At the rev-vdW-DF2 level, the band of the Hf-O stretch of OH bonded to Hf and In (one mode per cell) at the reacting site after the step Hf-O-H* + InMe3 → Hf-O-InMe2* + CH4 (earlier: HfCl4 binds at O-H and loses Cl as HCl, then H2O replaces the grafted group's Cl with OH, releasing HCl (three times)) on α-cristobalite SiO2(101) with 4.9 single silanols per nm² (1.6 nm² cell) (remark: such values missed their lab check in r2SCAN+rVV10; the product may have lower forms) shows a harmonic wavenumber of 542 cm-1.
At the r2SCAN-D4/SMD//B3LYP-D4 level, the aqueous cleavage of the Sn-O bond of Sn(CH3)(OH)2-OSn(OH)2CH3 (a cluster model of a tin-oxo resist) by F⁻ (3 further explicit waters, etchant at 1 mol/L, a path on which the metal first binds the new group) (remark: this method missed its lab check; includes the metal's uptake of water; the metal may hold too few waters; forms with a further bridge, which can be much lower, were left out) shows a Gibbs energy of the reactant complex relative to the separated reactants (25 °C) of -17.4 kJ/mol, a Gibbs energy of the second transition state relative to the separated reactants (Sn-O breaks, 25 °C) of -10.3 kJ/mol and a Gibbs energy of the product complex relative to the separated reactants (25 °C) of -26.1 kJ/mol.
According to LAK on r2SCAN geometries, an O atom (bonded to 1 In, 1 Ga and 1 Zn; 3.14 Å from the defect) at interstitial H (charge -1; as H on metal; nearest metals Ga at 1.6 Å, Zn at 2.2 Å, Zn at 2.6 Å, Ga at 3.1 Å and Ga at 3.2 Å) in amorphous In-Ga-Zn-O (In:Ga:Zn = 1:2:1) (remark: such values missed their lab check; a learned potential made the glass; usually not the lowest form at this charge; includes a lasting rearrangement of the glass) has a quadrupole coupling C_Q of ¹⁷O of 5.13 MHz.
According to HSE06 ΔSCF on r2SCAN+rVV10 geometries, a surface Al atom (bonded to 2 F and 2 O, and to F of the adsorbate; 1.0 Å below the adsorbate-free surface's top heavy atom) beside reacted F2 (split into 2 × F (on Al)) on a-Al₂O₃ with F coverage of 7.2 nm⁻² (coverage 0.90 × 10¹⁴ cm⁻²) (remark: its lab check passed, but had no case like this; one small patch, and a learned potential made the glass; the surface is metastable, as it has a lower form; other products may be lower) has a core-level Al 2p3/2 binding-energy shift (relative to the substrate's own line) of 0.37 eV.
According to HISS, H_i defect in amorphous Sn-Zn oxide, cation ratio Sn:Zn = 1:1 (sample-averaged value) (remark: a learned potential made the glass; not checked against measurements; some of its traps are shallow in r2SCAN, and may ionise in a larger cell) has a transition level below conduction band (+1/-1, between each charge's most stable site) of -0.26 eV.
According to PBEsol on r2SCAN geometries, cadmium substituting for tantalum (CdTa) in TaSi₂ (space group P6₂22) (Δμi ≤ 0 and vacancy E_f ≥ 0 as the only bounds on the rich limits, no limits from other compounds) (remark: not checked against measurements) has a solution energy (Ta-rich, Cd from bulk Cd) of 4.37 eV and a solution energy (Si-rich, Cd from bulk Cd) of 2.62 eV.
At the r2SCAN+rVV10 level, EtSH adsorbed on fluorinated rutile GeO2(110), with 5.6 terminal F and 5.6 bridging F per nm² (not dissociated, surface concentration 0.93E14 cm-2) (remark: the gap nearly closes, so it's sensitive to the cell and method) shows a nonlocal dispersion term of the adsorption energy of -0.26 eV.
According to DD-PBE0 on HSE06 geometries, the iron–zirconium complex (FeGa–ZrGa) in monoclinic Ga₂O₃ (charge +1, spin 5/2, on the Ga site with 6 O at a mean 2.00 Å and the Ga site with 6 O at a mean 2.00 Å, about C1 symmetry, nucleus: Zr with 6 O at 2.01 to 2.17 Å, part of the defect, 3.13 Å from the atom with the most spin) (remark: not checked against measurements) has a quadrupole coupling eQVzz/h of ⁹¹Zr of -31.3 MHz.